Computed values

crystal; case; theory; remark; result
HfO2(-111) (monoclinic, clean surface); "F atom (bonded to B, and to Hf of the surface; one of 2 alike) of intact adsorbed BF3, at a coverage of 0.76/nm²"; PBEsol ΔSCF on r2SCAN+rVV10 geometries; not checked against measurements; F 1s binding energy shift relative to F bonded to B in gas-phase BF3 -3.41 eV
Si(100)-(2×1), with one NH2 and one H on each dimer, and every NH2 on the same side of the row; "F atom (in CHF2; bonded to C; accepting an H bond from N; one of 2 alike) of reacted CF2 (turned into CHF2 (with H from the slab, on N)), coverage 0.85 per nm²"; r2SCAN ΔSCF on r2SCAN+rVV10 geometries; "not checked against measurements; other products may be lower"; "F 1s binding energy shift relative to F bonded to C in gas-phase CF2 -4.45 eV; ΔBE_initial(F 1s) vs. F bonded to C in CF2(g) -2.42 eV; final-state contribution to the F 1s core-level shift relative to F bonded to C in gas-phase CF2 -2.03 eV"
ZrO2(-111) (monoclinic, clean surface); F atom (bonded to 2 Zr of the surface) of the adsorbed product of the step WF5* → WF4* + F* (earlier: WF6 dissociates at its bond to F), at a coverage of 0.75/nm²; HSE06 ΔSCF on r2SCAN+rVV10 geometries; "not checked against measurements; the product may have lower forms"; F 1s binding energy shift relative to F bonded to W in gas-phase WF6 -3.42 eV
clean (101)-oriented anatase-type TiO2 surface; "F atom (bonded to N; one of 3 alike) of intact adsorbed NF3, at a coverage of 0.86/nm²"; r2SCAN ΔSCF on r2SCAN+rVV10 geometries; "not checked against measurements; at best metastable, as a reacted form is lower; less sure, as electrons probably drifted into a level that the hole pulls down"; "F 1s binding energy shift relative to F bonded to N in gas-phase NF3 -0.84 eV; final-state contribution to the F 1s core-level shift relative to F bonded to N in gas-phase NF3 -1.56 eV"